DFT results

HSE06+D3(BJ) gives the sulfur vacancy with an added hydrogen atom near the interface of amorphous Al2O3 deposited on monolayer MoS2 (1.5 Å into the monolayer MoS2 from interface 1) (remark: one site in one model; shallow levels aren't counted; the passivant doesn't stay bonded at the defect; its depth differs with its charge) a stable charge q (E_F at the ML MoS2 VBM) of 1 e and a most stable charge state for E_F at the CBM of single-layer MoS2 of -1 e.